{"compound": "Nb2Mo5", "space_group": "C2/m, #12", "method": "HSE06 hybrid DFT", "DOS near EF (about ±0.2 eV) [states/eV per atom]": 0.418}
{"compound": "ordered Si1.5Ge0.5C", "space_group": "Cm, #8", "system": "-0.75% (001) biaxial strain", "method": "SevenNet-l3i5 (machine-learned potential)", "volume [A^3/atom]": 13.5}
{"compound": "SrPbOSe2", "space_group": "Pnma, #62", "method": "MACE-MPA-0 (machine-learned potential)", "formation energy [eV/atom]": -1.26}
{"compound": "In8Ge3", "space_group": "C2/m, #12", "system": "+1.2% (001) biaxial strain", "method": "DFT (PBEsol)", "remark": "doubtful", "DOS near EF (about ±0.4 eV) [states/eV per atom]": 0.445, "strain energy [meV/atom]": 1.509}
{"compound": "CaHfPb2O6", "space_group": "F-43m, #216", "method": "DFT (PBEsol)", "theoretical band gap Eg [eV]": 2.73}
{"compound": "bismuth phosphide", "space_group": "R-3m, #166", "system": "under 0.5 GPa pressure", "method": "BEEF-vdW", "theoretical band gap Eg [eV]": 0.00}
{"compound": "Hf3Cr2In3", "space_group": "Immm, #71", "method": "MACE-MPA-0 (machine-learned potential)", "remark": "not the ground state; doubtful: it relaxed to a cell whose proportions differ from the given one's by over 8%", "shear modulus (VRH average) [GPa]": 40.31, "aggregate Young's modulus Y (VRH) [GPa]": 106.6, "Poisson's ratio (Hill)": 0.322, "polycrystalline longitudinal sound velocity [km s⁻¹]": 3.843, "transverse wave speed cT in a polycrystalline solid [km s⁻¹]": 1.970, "elastic-constant Debye temperature TD [K]": 243.4}
{"compound": "Co2Ga2Ge", "space_group": "P-3m1", "system": "-2% biaxial strain in the (0001) plane", "method": "r2SCAN meta-GGA", "(0001) out-of-plane strain [%]": 1.431}
{"compound": "Zr2Mn3Ga", "space_group": "R-3m, #166", "system": "under 5 GPa pressure", "method": "HSE06 hybrid DFT", "DOS near EF (about ±0.2 eV) [states/eV per atom]": 0.485}
{"compound": "CdZn5S6", "space_group": "R3, #146", "system": "uniaxial [11-20] strain of +1.5%", "method": "r2SCAN meta-GGA", "directional harmonic mean hole mass ⟨1/mh*⟩⁻¹ [mₑ]": 0.502, "strain energy [meV/atom]": 1.166, "uniaxial tensile stress (negative in compression) [GPa]": 1.297}
{"compound": "Mg3RuPd2Sn3", "space_group": "P-62m", "method": "vdW-DF-cx", "remark": "doubtful: it includes the strain energy of another functional's geometry", "formation energy [eV/atom]": -0.46}
{"compound": "CCl2F3I", "space_group": "Cmce", "system": "+1.2% uniaxial strain along [001]", "method": "r2SCAN+D3(BJ)", "theoretical smallest valence-to-conduction band gap at the same k-point [eV]": 2.440}
{"compound": "RbCrSe2", "space_group": "C2/c", "method": "HSE06 hybrid DFT", "remark": "doubtful: it relaxed to a cell whose proportions differ from the given one's by over 8%", "formation energy [eV/atom]": -0.92}
{"compound": "Na6CrS4", "space_group": "P6_3mc, #186", "system": "nonmagnetic calculation", "method": "r2SCAN meta-GGA", "ΔE vs. ferromagnetic start [meV per Cr atom]": 2211}
{"compound": "CaNi2Pd2In6", "space_group": "Amm2, #38", "method": "r2SCAN meta-GGA", "formation energy [eV/atom]": -0.39}
{"compound": "Ga5Al3TeSe7", "space_group": "P3m1", "system": "at 1.5 GPa", "method": "r2SCAN+D3(BJ)", "effective mass of electrons [mₑ]": 0.47}
{"compound": "rhenium hexachloride", "space_group": "P-31m, #162", "system": "-2% (0001) biaxial strain", "method": "r2SCAN+rVV10", "DOS near EF (about ±0.2 eV) [states/eV per atom]": 0.467, "spin polarization near EF [%]": 99.50, "maximum local spin moment [Bohr magnetons]": 0.936, "strain energy [meV/atom]": 3.841, "mean in-plane stress σ∥ (positive = tensile) [GPa]": -1.147}
{"compound": "Rb2GeBr3Cl2I", "space_group": "Cm", "system": "Cm order with 60% unlike pairs", "method": "optB88-vdW", "optical reflectance for 589 nm light [%]": 11.83, "refractive index at 589 nm": 1.972, "imaginary refractive index (589 nm)": 0.338, "refractive index at 193 nm": 2.272, "imaginary refractive index (193 nm)": 1.036}
{"compound": "C26H8Br2F14N2O4", "space_group": "P-1", "system": "at 2 GPa", "method": "PBE0", "theoretical smallest valence-to-conduction band gap at the same k-point [eV]": 3.198}
{"compound": "NiPd4In", "space_group": "Cmmm, #65", "system": "under 1.5 GPa pressure", "method": "r2SCAN meta-GGA", "lattice constant a [angstrom]": 3.996, "b-axis lattice constant [angstrom]": 11.16, "unit-cell parameter c [angstrom]": 3.992, "density [g/cc]": 11.18, "average nearest-neighbour interatomic distance [angstrom]": 2.698, "shortest Pd nearest-neighbour distance [angstrom]": 2.697}
{"compound": "Mn3Fe3Pt2Ni2", "space_group": "P4mm, #99", "method": "HSE06 hybrid DFT", "remark": "doubtful: it relaxed to a cell whose proportions differ from the given one's by over 8%", "DOS near EF (about ±0.2 eV) [states/eV per atom]": 0.293, "spin polarization near EF [%]": -18.51, "maximum local spin moment [Bohr magnetons]": 4.197}
{"compound": "ZnK2CdF6", "space_group": "P4/mmm", "system": "at 3 GPa", "method": "vdW-DF-cx", "volume [A^3/atom]": 14.7}
{"compound": "Na2SnI4", "space_group": "Cmmm", "method": "r2SCAN meta-GGA", "theoretical smallest valence-to-conduction band gap at the same k-point [eV]": 2.840}
{"compound": "CaK2Se2", "space_group": "P-3m1, #164", "method": "DFT (PBEsol)", "volume [A^3/atom]": 30.5}